Simulation summary

Task: estimate the r2SCAN+U result for monoclinic SrMn3P4O14 (space group P2_1/c, no. 14).
Answer: surface oxygen vacancy formation energy 3.89 eV

Task: estimate the r²SCAN result for a (101)-oriented orthorhombic Pt3B surface (space group P222_1, no. 17).
Answer: E_vac − E_F 5.26 eV

Q: What does PBEsol give for a neutral N vacancy in LuHfN2 (space group R-3m)?
A: The vacancy-induced change in total magnetic moment is 0.00 Bohr magnetons.

Q: What does r²SCAN give for rhombohedral tricadmium silicate (Cd3SiO5) (space group R3m, no. 160)?
A: The net magnetization is 0.00 μB/atom.

Task: estimate the r2SCAN+rVV10 result for a (116)-oriented tetragonal ordered Hg0.8Cd0.2Se surface (space group I-4m2, no. 119).
Answer: surface energy γ 0.36 J/m²

Task: estimate the r2SCAN+rVV10 result for Ba7S3F8 (space group R-3m).
Answer: net magnetization 0.00 μB/atom

Q: What does r2SCAN+rVV10 give for rhombohedral Hf12Cs3N16 (space group R32, no. 155)?
A: The net magnetization is 0.00 μB/atom.

Q: What does HSEsol give for Zn5Te4Se (space group I-4)?
A: The calculated smallest valence-to-conduction band separation at the same k-point is 2.19 eV, the mass per unit volume is 5.69 g cm⁻³ and the signed distance to the hull of all other phases (positive above) is 9 meV atom⁻¹.